First-principles data

With AM05, we obtain for Hg2SnPbAs4 in I-42m a density of states N(E) averaged over approximately E_F ± 0.2 eV of 0.181 states/eV per atom.
Calculations on ZrIr2SSe5 in Cm (at 1.5 GPa) with rVV10 yield a cell volume per atom of 21.4 Å³ per atom.